{"formula": "amorphous SiO2 with 4.1 OH per nm²", "case": "band of the Si-O stretch of OH bonded to Si (the lower in wavenumber of 2 such; one mode per cell) at the reacting site after the step O-H* + SiMe2(NMe2)2 → O-SiMe(NMe2)2* + CH4, 1.5 nm² cell", "xc": "r2SCAN+rVV10", "remark": "such values missed their lab check in r2SCAN+rVV10; one small patch, and a learned potential made the glass; the product may have lower forms", "harmonic vibrational frequency [cm^-1]": 931, "harmonic frequency ω of the deuterated analog (D for H) [cm^-1]": 935}